Calculated properties

1. CaSn2S5 [Pmmn, No. 59], isolated sheet, 1 layer: G0W0+BSE binding energy Eb of the lowest-energy direct exciton 0.794 eV, lowest bright exciton energy 2.386 eV
2. (010)-oriented BaFeN3 surface [C2/m, No. 12], 4.4 Å film: PBEsol work function 2.70 eV
3. Ba7In3O2 [P2/m, No. 10], La dopant on a Ba site (La_Ba) (site 3 of 4), 1 in 14: vdW-DF-C09 density of states within about 0.4 eV of the Fermi energy 0.542 states/eV per atom
4. Au4AgCu2 [Pbam], Li substituting for Au (12-fold site), 1 in 16: HSEsol density of states within about 0.4 eV of the Fermi energy 0.239 states/eV per atom
5. Co4InO8 [F-43m], (001) surface, 12.2 Å film: r²SCAN nearest-neighbor distance averaged over all atoms 1.880 Å, geometric slab thickness excluding atomic radii 10.41 Å, minimum nearest-neighbour distance 1.809 Å
6. Lu5Rh3 [P63/mcm, No. 193]: r²SCAN density of states within about 0.4 eV of the Fermi energy 0.644 states/eV per atom
7. (100)-oriented Ag5Se2S surface [Imm2, No. 44], 8.8 Å film: r²SCAN (remark: doubtful: the cells may differ in a second way, such as a distortion that only some of them made, so their differences needn't come from the stated change) work function 5.44 eV
8. HfZr4Zn5 [P4/mmm], (110) surface, 7.0 Å film: r²SCAN nearest-neighbor distance averaged over all atoms 2.834 Å, geometric slab thickness excluding atomic radii 4.783 Å, minimum nearest-neighbour distance 2.772 Å